Pb$_6$SSe$_5$ [#8] by PET-OMAD-S (machine-learned potential) -> lowest zone-center optical phonon frequency (negative if imaginary) 16.36 cm⁻¹
NbWS$_4$, free-standing 2D crystal, biaxial strain ε$_∥$ = +2.4% by r2SCAN+SOC -> electron work function 6.13 eV
cubic perovskite RbGeI$_3$, at a pressure of 2 GPa by LDA -> computed band-gap energy 0.00 eV
ordered Mg$_{0.4}$Zn$_{0.6}$Se [#160] by r2SCAN -> computed minimum direct energy gap 2.202 eV
cubic BaSnO$_3$, uniaxial strain ε = -0.5% along [111] by CHGNet 0.3.0 (machine-learned potential) -> strain-induced change in total energy 0.147 meV atom⁻¹, uniaxial tensile stress (negative in compression) -0.639 GPa
Ni$_3$Fe [#225] by BLYP -> average band velocity magnitude at E$_F$ 2.566 10⁵ m/s, largest local spin magnetic moment μ$_{spin}$ 2.792 μ_B; vs lab value: Ni3Fe (Cu3Au type, Pm-3m): ordered moment = 2.99 μB (for Fe, ordered state)
YInGa$_4$Al$_2$N$_8$ [#6], ε = +2.4% along [100], all other strain components zero by PBEsol -> electron effective mass 0.18 mₑ
TiF2Br2 [Cmmm] by PBE+D3(BJ) -> length of lattice vector a 3.911 Å, unit cell dimension b 16.06 Å, c 3.907 Å, volumetric mass density 3.324 g/cc, average nearest-neighbor distance 2.133 Å, minimum first-shell distance around Ti 1.953 Å